Computed values

Q: What does r2SCAN+SOC give for Hf4BN3 (Pm-3m)?
A: The E_f is -1.66 eV/atom.

Q: What does PET-OMat-S (machine-learned potential) give for Zr3IrZnNiAl3 (P-6) (remark: doubtful: it relaxed to a cell whose proportions differ from the given one's by over 8%)?
A: The E_f is -0.69 eV/atom.

Q: What does LDA give for CdMn2SnO6 (R3) (remark: doubtful: it includes the strain energy of another functional's geometry)?
A: The E_f is -1.72 eV/atom.

Task: estimate the PBEsol result for Ti6VMoC4 (R3m).
Answer: E_f -0.61 eV/atom

Task: estimate the PBEsol result for BaPt (R-3m).
Answer: E_f -0.63 eV/atom

Q: What does PET-MAD-S 1.6+D3(BJ) (machine-learned potential) give for ordered In0.5Ga0.5Br3 (C2)?
A: The E_f is -1.16 eV/atom.

Task: estimate the HSE06 result for ordered Ta0.5Nb0.5As1.25P0.75 (P1).
Answer: E_f -0.70 eV/atom

Q: What does r2SCAN+SOC give for YPdAuAg (I-4m2)?
A: The E_f is -0.64 eV/atom.

Q: What does vdW-DF-cx give for HfV2PtS8 (C2/m) (remark: doubtful: it includes the strain energy of another functional's geometry)?
A: The E_f is -0.96 eV/atom.

Q: What does AM05 give for In3GaAs2NSb (Cm) (remark: doubtful: it includes the strain energy of another functional's geometry)?
A: The E_f is 0.03 eV/atom.

Task: estimate the TM result for LaPdIn2Si (Imm2).
Answer: E_f -0.61 eV/atom

Task: estimate the N12 result for ScAgSSe (R-3m).
Answer: E_f -0.96 eV/atom